First-principles data

compound & symmetry & case & functional & remark & substitutional energy [eV] \\
\hline
BiAg2SbSe4 & #74 & Te(Se) (next to 3 Ag, 1 Bi and 2 Sb), 1 out of 16 & PBEsol & - & 0.30 \\
CuSr2 & #140 & Mn(Cu), 1 out of 8 & PET-OMat-S (machine-learned potential) & - & 1.27 \\
TlCsTe & #156 & Zn(Tl), 1 out of 9 & PET-OMat-S (machine-learned potential) & - & 0.20 \\
ordered Hf0.75Zr0.25Se1.75Te0.25 & #156 & Cl(Se) (site 5 of 7), 1 out of 21 & revTPSS & doubtful: it includes the strain energy of another functional's geometry & -0.28 \\